Simulation summary

infinite-layer BaCuO₂, neutral vacancy on the oxygen sublattice (V_O), 32-atom cell, chemical potentials of the pure elements by HSE (remark: doubtful: it includes the strain energy of another functional's geometry) → E_form 1.36 eV
AuCdCs₂O (space group P2₁/m), (010) facet, slab thickness = 9.7 Å by r2SCAN+D3(BJ) → electron affinity χ 1.84 eV